Calculated properties

a collision-limit estimate on PBE0-D3(BJ) with Lindemann falloff predicts that the gas-phase reaction Rh(acac)(cod) → Rh(acac) + cod (acac: acetylacetonate, cod: 1,5-cyclooctadiene) (remark: not checked against measurements; a ground state's spin is unsure) has a decadic logarithm of the maximum rate coefficient in s⁻¹ at 300 °C in 100 Pa of N2 of -12.8.
ωB97M(2)//PBE0-D3(BJ) predicts that the gas-phase reaction Nb(iPr)Cl4 → NbCl4 + iPr (remark: not checked against measurements) has a bond dissociation enthalpy at 298 K of 150.2 kJ mol⁻¹.
optB88-vdW//rev-vdW-DF2 predicts that the reaction CH2NC* → CHNC* + H* on Co(0001) (remark: the same calculation in rev-vdW-DF2 missed its lab check) has an activation energy (Ea) relative to the adsorbed reactant state of 0.57 eV.
rev-vdW-DF2//r²SCAN+rVV10 gives HCl/Cl/Si0.5Ge0.5(100)-(2×1) with 1 ML Cl, i.e. one Cl per surface dimer atom (molecular adsorbate, areal density 0.82 nm⁻²) (remark: not checked against measurements; one random arrangement of the alloy) an energy of adsorption, negative when adsorption is favorable of -0.14 eV.
PBE0-D3(BJ) gives gaseous ZnMe(SiH3) a central-atom-to-ligand Zn-C distance of 1.936 Å, a central-atom-to-ligand Zn-Si distance of 2.356 Å, a q(Zn) of the central atom, IAO of 1.07 e and a Bader charge of the central Zn atom of 0.55 e.
r²SCAN+rVV10 with HSE06 band edges predicts that cobalt replacing indium in indium monoarsenide (using elemental reference phases for the atomic chemical potentials) (remark: not checked against measurements) has a midgap formation energy of 1.77 eV and a preferred defect charge q with the electron chemical potential at mid-gap of -1 e.
RPBE//rev-vdW-DF2 predicts that *Al(N(CH3)2)3Br → *Al(N(CH3)2)2Br + *N(CH3)2 on Al3Ti(110) (Al-terminated) (remark: this method puts whole depositions too far uphill) has a ΔrE for separately adsorbed species of -1.13 eV.
HSE06 on r²SCAN geometries predicts that an In atom (bonded to 5 O at 2.10 to 2.28 Å) in amorphous oxide of In and Zn in the atomic ratio 2:1 (no defects, quench #2) (remark: such values missed their lab check, which had only other elements; a learned potential made the glass) has a C_Q(¹¹⁵In) of 321 MHz.
LAK + Boltzmann transport with a constant relaxation time gives CaF2-type cobalt disilicide (r2SCAN lattice parameters and atomic positions) (remark: the same calculation in r2SCAN missed its lab check on Hall coefficients for a constant mean free path) a weak-field ordinary Hall coefficient at 295 K of 2.37 ×10⁻¹⁰ m³/C.
ωB97M-V/SMD//B3LYP-D4 predicts that the first transition state in the aqueous cleavage of the Ge-O bond of Ge(OH)3-OSiH3 (a cluster model of SiGe's oxide) by HBr (3 further explicit waters, etchant at 1 mol/L, its parts already together, associative path; at this point: Ge-Br forms and 2 H transfers) has a Ge–O(leaving group) Wiberg bond index of 0.46, an IAO-derived charge of the germanium center of 1.59 e, a q_IAO(leaving O) of -0.88 e and a Ge-Br Wiberg bond order (forming bond) of 0.55.
transition-state theory on HSE06-D3(BJ)//r²SCAN+rVV10 gives the reaction aniline → NHPh* + H* (by N-H scission) on native oxide of molybdenum, modeled as amorphous MoO3 with 4.1 OH per nm² (cell footprint 1.46 nm², gas pressure set to 10 Pa) (remark: r2SCAN+rVV10 missed its lab check on sticking probabilities; a spin crossing wasn't calculated; an electron probably moves on adsorption; its electronic state is in doubt; one patch of a glass that a learned potential made; the adsorbed molecule is an ion; the path was followed in a higher electronic state; with estimated vibrations) a log10 of the forward rate constant from the adsorbed state (s⁻¹) at 250 °C of -3.5.
LAK on r²SCAN geometries predicts that an In atom (bonded to 6 O; 3.87 Å from the defect) at interstitial H (charge -1; as H on metal; nearest metals Zn at 1.7 Å, In at 1.9 Å, Zn at 3.2 Å, Ga at 3.3 Å and Ga at 3.3 Å) in a-In–Ga–Zn–O with cation ratio In:Ga:Zn = 1:1:2 (remark: such values missed their lab check, which had only other elements; a learned potential made the glass; usually not the lowest form at this charge) has a C_Q(¹¹⁵In) of 331 MHz.
HISS predicts that a stack of Si3N4 on Si(111) (interface 2) (remark: one small model of the interface; the same calculation in HSE06 missed its lab check) has a valence-band offset between Si and amorphous Si3N4, positive when the Si VBM is higher of 1.60 eV and a conduction band step going from Si up to amorphous Si3N4 of 2.27 eV.
RPBE gives H2S on clean W(110) (molecular adsorbate, areal density 0.88 nm⁻²) (remark: the same calculation in r2SCAN+rVV10 missed its lab check; at best metastable, as a reacted form is lower in r2SCAN+rVV10) an energy of adsorption, negative when adsorption is favorable of -0.66 eV.
DFT-LDA gives a (001)-stacked superlattice of MgO and CaO, both in the sodium chloride structure (3/1 periodicity in cation planes, stress-free P4/mmm structure, pseudocubic frame with a ≤ b) (remark: not checked against measurements) a unit cell parameter a of 4.361 Å, a b-axis lattice constant of 4.361 Å, a lattice parameter c of 4.296 Å and a formula unit volume Vfu of 20.43 Å³.
LAK on r²SCAN geometries gives an O atom (bonded to 2 Ga and 1 Zn; 3.11 Å from the defect) at interstitial H (charge -1; as a hydroxyl; nearest metals Ga at 2.4 Å, Zn at 2.5 Å, Ga at 2.5 Å, Zn at 2.7 Å and Zn at 2.8 Å) in amorphous InGaZnO4 (cooled at 3 K/ps) (remark: such values missed their lab check; a learned potential made the glass; it may ionize in a larger cell; metals trap two of the electrons, and in HSE06 such forms are almost never as stable as charge +1; includes a lasting rearrangement of the glass) a C_Q(¹⁷O) of 4.69 MHz.
ωB97M-V with measured sublimation enthalpies and rev-vdW-DF2's formation energy of the solid gives the reaction 2 Ni(EtCp)2(g) + 3 Al(CH3)3(g) → Ni2Al3(s) + 4 cyclo[C(CHCH3)CHCHCHCH](g) + 9/2 C2H4(g) + 13/2 H2(g) (remark: this method missed its lab check) a change in enthalpy on reaction, ΔH, at 298 K of 4.85 eV.
HSE06 on r²SCAN geometries gives an O atom (bonded to 1 In and 3 Zn; 3.17 Å from the defect) at interstitial H (charge -1; as a hydroxyl; nearest metals In at 2.3 Å, Zn at 2.4 Å, Zn at 2.6 Å, In at 2.7 Å and Zn at 2.7 Å) in amorphous In-Zn oxide (In:Zn = 1:3) (remark: such values missed their lab check; a learned potential made the glass; it may ionize in a larger cell; metals trap two of the electrons, and in HSE06 such forms are almost never as stable as charge +1) a C_Q(¹⁷O) of 1.60 MHz.
binary-encounter-Bethe (BEB) theory on Hartree-Fock orbitals with an ωB97M-V threshold predicts that gaseous Zr(OMe)4(CO) (name: carbonyltetramethoxozirconium) (remark: not checked against measurements; Hartree-Fock's electronic state may differ from DFT's) has a total electron ionization cross section at 10 eV of 0.134 Å², a total electron ionization cross section at 12 eV of 0.808 Å², a total electron ionization cross section at 15 eV of 2.64 Å², a total electron ionization cross section at 20 eV of 6.96 Å², a total electron ionization cross section at 30 eV of 14.5 Å² and a total electron ionization cross section at 50 eV of 21.6 Å².
r²SCAN+rVV10 predicts that one Mo atom on free-standing monolayer 1T-SnS2 with two S vacancies, one in each face and as close as they can be (remark: this method missed its lab check; a lower state that displaces an atom of the sheet isn't counted) has an E_sheet + E_free atom − E_sheet+atom at the most stable site of 5.07 eV, a most favourable site energy per Mo atom relative to bulk Mo of 0.92 eV and an energy of the lowest-energy site referenced to the adatom on the pristine sheet of -1.32 eV.
r²SCAN+rVV10 predicts that the reaction PCl3(g) → PCl2* + Cl* (dissociative adsorption) at the two atoms of one dimer (bare Si and bare Si) on otherwise Cl-covered Si(001)-2×1 (2.36 nm² cell) (remark: so low a frequency is only rough) has a lower limit of the transition-state imaginary vibrational frequency of 68 cm^-1.
r²SCAN-D4//ωB97X-D3(BJ) predicts that an intermediate of the gas-phase addition WOCl4 + BH3 → WH(BH2O)Cl4 (singlet, with both the old and the new bonds) (remark: not checked against measurements) has an enthalpy relative to the separated reactants at 298 K of -66.6 kJ mol⁻¹.
r2SCAN meta-GGA predicts that a Ga atom (bonded to 4 O at 1.83 to 1.87 Å) in a-In–Ga–Zn–O with cation ratio In:Ga:Zn = 4:2:3 (no defects, quench #5) (remark: such values missed their lab check; a learned potential made the glass) has a nuclear quadrupole coupling constant C_Q of ⁷¹Ga of -9.0 MHz and a η (EFG) of 0.78.
GGA-PBEsol predicts that cubic copper (Fm-3m, #225) ([111] tensile deformation with full transverse and shear relaxation) (remark: past the first instability in r2SCAN) has a tensile stress (true) at 27.5% extension of 25.2 GPa and a tensile stress (true) at 30% extension of 24.3 GPa.
HSE06 hybrid DFT predicts that tungsten replacing hafnium in monoclinic hafnium(IV) oxide (charge 0, spin 1, about C1 symmetry, nucleus: O with 1 W at 2.02 Å and 2 Hf at 2.06 to 2.15 Å, 2.02 Å from the atom with the most spin) has a ¹⁷O principal hyperfine coupling constant (smallest in magnitude) of 0.30 MHz, a ¹⁷O HFC principal value Aii (second largest in magnitude) of 3.35 MHz, a ¹⁷O principal hyperfine coupling constant (largest in magnitude) of -5.04 MHz and a core contribution to the ¹⁷O Fermi contact term of 1.37 MHz.
r²SCAN ΔSCF on HSE06 geometries predicts that the mean line of the regular Zr atoms inside the amorphous Hf0.5Zr0.5O2 in a stack of Hf0.5Zr0.5O2/SiO2/Si(001) (remark: one small model of the interface) has a difference of the Zr 3d binding energy from that of gaseous ZrF4 (the solid's counted from the valence band maximum of Si, and the gas's from the vacuum level) of -8.32 eV.
HSE06 hybrid DFT gives indium replacing hafnium in monoclinic hafnium zirconate (P21, #4) (atomically ordered alloy) (remark: the host's gap may be too narrow; not checked against measurements) a (+1/−1) level relative to the valence band maximum of 0.99 eV and a (+1/−1) level's depth below the conduction band minimum of 4.75 eV.
rev-vdW-DF2 gives the reaction Mo(PhEt)2(g) + 22 CH3CH(CH3)OH(g) → Mo(s) + 22 CH3C(CH3)O(g) + 16 CH4(g) (PhEt: ethylbenzene) (remark: this method missed its lab check, putting depositions too far uphill) a ΔE_rxn (electronic) of -0.19 eV, a Gibbs reaction energy at 200 °C, all gases at 1 bar each of -14.80 eV, a Gibbs reaction energy at 300 °C, all gases at 1 bar each of -17.38 eV and a Gibbs reaction energy at 400 °C, all gases at 1 bar each of -19.95 eV.
r²SCAN+rVV10 predicts that a 4-layer stack of H-MoTe2 in AbA BcB CbC AcA stacking (sites lettered from the bottom, anions in capitals) (remark: not checked against measurements) has a theoretical VBM–CBM gap of 1.00 eV.
ωB97X-D3(BJ) predicts that gaseous SnFBr3⁺ (doublet, cation of: tribromofluorotin) has a r(Sn-F) of 1.867 Å, a shortest Sn–Br bond length (central atom to ligand) of 2.357 Å, a longest center-to-ligand Sn–Br distance of 2.482 Å, a smallest ∠(Br–Sn–Br) of 73 deg, a largest Br–Sn–Br bond angle of 121 deg and a minimum bond angle θ(Br–Sn–F) of 109 deg.
PBE0-D3(BJ)/SMD//B3LYP-D4 with no outer waters and a literature proton hydration energy predicts that the aqueous-phase conversion of [Ru(HO2)2(H2O)4]⁺ to [Ru(HO2)2(OH)(H2O)3] with release of H⁺ (ligand, in any protonation state: peroxide) (remark: the same calculation in ωB97M-V/SMD missed its lab check; the method's mean absolute error on like measurements is 4.1 log units) has a pKa (25 °C) of 9.4.
B3LYP-D4/C-PCM predicts that the transition state of the second step of aqueous silicon–nitrogen bond cleavage by OH⁻ in the silicon nitride model compound Si(NHSiH3)2(NH2)–NHSiH3 (3 further explicit waters, etchant at 1 mol/L, associative path; at this point: H transfer) has a Si-N bond distance (bond to the leaving group) of 1.993 Å and an imaginary frequency magnitude of 1070 cm^-1.